With r²SCAN, we obtain for Zr₁₀Ir₃Pt₃ [#189] an ε′(633 nm) of 2.1 and an imaginary permittivity ε″ at 633 nm of 25. With r2SCAN+U, we obtain for SrNiPuO₆ [#15] an absolute local spin moment on Ni including SOC of 0.97 μ_B and an absolute local spin moment on Pu including SOC of 1.06 μ_B. Calculations on MnRu5Ir6 [Cmmm] with r²SCAN yield a main component Vzz of the EFG tensor at Mn of -0.56 ×10²¹ V/m², an asymmetry parameter of the electric field gradient at Mn of 0.97, an absolute value of the nuclear quadrupole coupling constant of manganese of 4.49 MHz and a frequency of the uppermost Mn NQR line of 1.19 MHz. Calculations on Sr₂CaPt₇Al₂ [#166] with r²SCAN yield an absorption cross section per unit volume of a small sphere in water from 400 to 700 nm of 19 μm²/μm³ and an absorption cross section per unit volume of a small sphere in water from 700 to 1350 nm of 4.6 μm²/μm³. With r²SCAN, we obtain for Ba5Bi2O9(O2) [C2] an average net Bader charge per Ba atom of 1.60 e, an average net Bader charge per Bi atom of 2.49 e and an average net Bader charge per O atom of -1.18 e. With r²SCAN, we obtain for Y₃Ni₂AuIn₃ [#189] a V/N of 21.1 Å^3/atom. Calculations on Rb₃KBi₂O₅ [#8] with r2SCAN shifted to the HSE06 gap yield an E_onset (direct absorption, α = 1/μm) of 4.17 eV, a calculated absorption edge offset above Eg of 0.12 eV, an E_onset (direct absorption, α = 10/μm) of 4.30 eV, a direct-transition absorption coefficient α(589 nm) of 0.00 per μm and a photovoltaic efficiency limit of a 0.5 μm film from direct optical transitions of 0.0 %. With r²SCAN, we obtain for Rh₄CuZn₅ [#123] a bulk modulus B of 179 GPa. With r²SCAN, we obtain for Ti₅NbIn₆ [#71] a magnetization M of 0.00 Bohr magnetons per atom. With r2SCAN+rVV10, we obtain for Rb₂K₃NpS₆ [#12] a V/N of 29.9 Å^3/atom. Calculations on Ho₃Co₂Ge₄ [#12] with r²SCAN yield a heat of formation of -0.74 eV per atom. With r²SCAN, we obtain for Ca₃SiP₄ [#62] a linear pressure coefficient of Eg of -18.5 meV/GPa, a calculated bandgap volume deformation potential αV of 0.99 eV, a calculated change in the smallest direct energy gap per unit volumetric strain of 0.99 eV and a bulk modulus under hydrostatic loading of 53.4 GPa. With r²SCAN, we obtain for Mg₄TiTa₃N₈ [#166] an interband part of Im ε(ω) at a photon energy of 0.5 eV of 2.4, an interband part of Im ε(ω) at a photon energy of 0.75 eV of 0.77, an interband part of Im ε(ω) at a photon energy of 1 eV of 0.47, an interband part of Im ε(ω) at a photon energy of 1.25 eV of 0.36, an interband part of Im ε(ω) at a photon energy of 1.5 eV of 0.39 and an interband part of Im ε(ω) at a photon energy of 2 eV of 0.20. Calculations on La₈RuAu₂ [#12] with r²SCAN yield a single-crystal elastic constant C44 of 16.5 GPa, a single-crystal elastic constant C55 of 13.1 GPa, a single-crystal elastic constant C66 of 22.7 GPa, a single-crystal elastic constant C15 of -8.0 GPa, a single-crystal elastic constant C25 of -3.2 GPa and a single-crystal elastic constant C35 of -2.6 GPa. With r²SCAN, we obtain for BaCu8Zn4 [I4/mmm] a smallest zinc–zinc separation d_min of 2.43 Å, a smallest copper–copper separation d_min of 2.48 Å and a distance between the nearest barium and copper atoms of 3.21 Å. With r2SCAN+rVV10 shifted to the HSE06 gap, we obtain for CaSn₄Se₆ [#1] a long-wavelength refractive index of 3.64, an electronic dielectric constant of 13.3, a 589 nm refractive index of 3.53, a zero-frequency electronic birefringence Δn(0) of 0.368, a birefringence (λ = 589 nm) of 0.992 and an E_onset (direct absorption, α = 1/μm) of 1.23 eV.